DFT results

1. monoclinic Y$_2$Sc$_3$InN$_6$ [P2/m], neutral scandium-on-yttrium antisite defect, cell size N$_{atoms}$ = 24: DD-RSH-CAM computed maximum bandgap in the neighbourhood of the Fermi energy 1.783 eV, computed energy gap between occupied and unoccupied states 1.783 eV
2. monoclinic Mg$_2$PbSnS$_4$ [P2/m], neutral native tin interstitial, cell size N$_{atoms}$ = 32: PBE0 computed maximum bandgap in the neighbourhood of the Fermi energy 1.245 eV, computed energy gap between occupied and unoccupied states 1.245 eV
3. BeZnS2 [I-42d], neutral S vacancy, 32-atom cell: HSE06 computed maximum bandgap in the neighbourhood of the Fermi energy 2.894 eV, computed energy gap between occupied and unoccupied states 2.894 eV
4. trigonal ordered Mg$_{0.5}$Cd$_{0.5}$Se [P3m1], neutral vacancy on the selenium sublattice (site 6 of 6), cell size N$_{atoms}$ = 48: HSE06 computed maximum bandgap in the neighbourhood of the Fermi energy 1.297 eV, computed energy gap between occupied and unoccupied states 1.297 eV